Calculated properties

Calculations on gaseous RuCp(dmpd) (name: (cyclopentadienyl)(2,4-dimethylpentadienyl)ruthenium) with G0W0@ωB97X-D3(BJ)//ωB97X-D3(BJ) (remark: not checked against measurements) yield a BE of occupied level 7 (levels counted from the highest, degeneracies grouped) of 10.0 eV, a BE of occupied level 8 (levels counted from the highest, degeneracies grouped) of 10.9 eV, a BE of occupied level 9 (levels counted from the highest, degeneracies grouped) of 11.9 eV, a BE of occupied level 10 (levels counted from the highest, degeneracies grouped) of 12.6 eV, a BE of occupied level 11 (levels counted from the highest, degeneracies grouped) of 13.0 eV and a BE of occupied level 12 (levels counted from the highest, degeneracies grouped) of 13.1 eV.

With r2SCAN on HSE06 geometries, we obtain for Ba on Hf's site next to interstitial F in monoclinic HfO2 (P21/c) (charge 0, spin 1/2, about C1 symmetry, nucleus: F with 3 Hf at 2.17 to 2.66 Å, 2 O at 2.27 to 2.37 Å and 1 Ba at 2.40 Å, part of the defect, 3.02 Å from the atom with the most spin) (remark: a lower, rearranged state exists) a site spin magnetisation (Voronoi-cell integration) of 0.000 electrons.

Calculations on CH3 adsorbed on Al-terminated RuAl(100) precovered with 1.9 dmbd per nm² (1.61 nm² cell, dmbd: 2,3-dimethylbutadiene) with rev-vdW-DF2 yield a net adsorbate charge (Bader partitioning of the electron density) of -0.79 e, a work function shift upon adsorption of 0.15 eV and a top harmonic vibrational frequency of the adsorbed species of 2957 1/cm.

With LDA, we obtain for perovskite BaTiO3 with 2 Sr for Ba and 2 Hf for Ti in 8 formula units (one quasi-random cell, stress-free, space group Cm, pseudocubic axes a ≤ b ≤ c) (remark: the same calculation in PBEsol on the r2SCAN+rVV10 structure missed its lab check) an optical dielectric constant along the a axis of 5.68, a bb component of the electronic dielectric tensor of 5.68 and an ε∞ along c of 5.39.

Calculations on the gas-phase ion-pair formation e⁻ + Sn(OH)(iPr-amd) → Sn(OH)⁻ + iPr-amd⁺ (rearranged) + e⁻ (iPr-amd: N,N'-diisopropylacetamidinato) with B2GP-PLYP-D3(BJ)//ωB97X-D3(BJ) (remark: not checked against measurements) yield an Eth (thermochemical, 0 K) of 8.37 eV.

With PBEsol, we obtain for Si migration along a Σ3 [1-10](111) symmetric tilt boundary of bcc-Mo (remark: the same calculation in r2SCAN missed its lab check) a segregation energy from the energetically most favorable site in bulk molybdenum (negative if exothermic) of -0.81 eV.

With PBEsol, we obtain for Ga_1 on Pd(111) an adatom–Pd bond length (shortest) at the most stable site of 2.42 Å, a vertical adatom height in the most favourable adsorption site, referenced to the clean surface's outermost atom of 1.82 Å, a Bader charge at the most stable site of 0.52 e, an adatom local spin magnetic moment, magnitude, by Hirshfeld analysis at the energetically most favorable site of 0.00 μB and an energy in the hcp hollow less that in the fcc hollow of -0.048 eV.

Calculations on near-interface V_O, SiO2 on the polar faces of Al0.25Ga0.75N (2.6 Å into the amorphous SiO2 from interface 1, the metal face, (0001), of Al0.25Ga0.75N against SiO2, at a site bonded to 2 Si) with HSE06 (remark: one site in one model; a metastable level; this method missed its lab check) yield a thermodynamic transition level ε(+1/0) relative to the valence band maximum of amorphous SiO2 of 1.88 eV and a CTL (+1/0) depth below the a-SiO2 CBM of 5.59 eV.

With HSE06-D3(BJ)//r2SCAN+rVV10 with a ωB97M-V cluster correction, we obtain for the reaction NH2* → NH* + H* (decomposition of an adsorbed fragment; the group's H moves to a surface C atom that is bonded to its site) at two bonded surface atoms (C-NH2 and bare C) on diamond(110) otherwise covered with H (1.07 nm² cell) (remark: not checked against measurements) a ΔE_rxn (product minus reactant energy) of -0.03 eV.

With PBEsol, we obtain for La-doped antipolar orthorhombic Pbca HfO2 with 6.25% La on the cation sites and 1.56% charge-compensating O vacancies on the O sites (clamped to the polar phase's (111) plane at -1% biaxial strain, in its own lowest orientation, one quasi-random Hf30La2O63 cell) (remark: not checked against measurements) a shortest pseudocubic lattice parameter of 5.002 Å, a pseudocubic lattice parameter bpc, with apc ≤ bpc ≤ cpc of 5.067 Å and a longest pseudocubic axis of 5.231 Å.

Calculations on a Ti atom occupying a Mg lattice site adjacent to a vacant Mg site in periclase (MgO) (charge -1, spin 1/2, about Cs symmetry, nucleus: O with 1 Ti at 2.10 Å and 5 Mg at 2.11 to 2.12 Å, 2.1 Å from the atom with the most spin, mean of 2 alike) with PBEsol on HSE06 geometries yield an a_iso(¹⁷O) of 1.76 MHz, a uniaxial hyperfine constant b of the oxygen-17 nucleus (A∥ = a + 2b) of -4.20 MHz, a ¹⁷O quadrupolar coupling constant CQ of 0.85 MHz and a site spin magnetisation (Voronoi-cell integration) of 0.032 electrons.

With r2SCAN+rVV10//rev-vdW-DF2, we obtain for SiH3SiH2 adsorbed on the Ru/Si-terminated (110) facet of RuSi with CsCl-type structure at an Cl precoverage of 7.2 per nm² (0.97 nm² cell) (remark: the same calculation in rev-vdW-DF2 missed its lab check on clean surfaces; the surface itself rearranges; an adsorbate has partly split) an E_form using SiH4 gas and H2 gas as references of -1.24 eV.